Computed values

| Formula | System | Functional | Remark | E_removal (neutral Cl to infinite separation, unrelaxed) [eV] |
|---|---|---|---|---|
| reconstructed bare monoclinic HfO2(001) with 2.8 nm⁻² of O sites then each taken by 2 Cl | recoil ejection of Cl from the surface, PKA: Cl with 3 Cl–Hf bonds to the surface, depth from topmost atom: 2.26 Å, direction: outward normal, cell: 1.06 nm², temperature: 0 K | r2SCAN | not checked against measurements | 5.77 |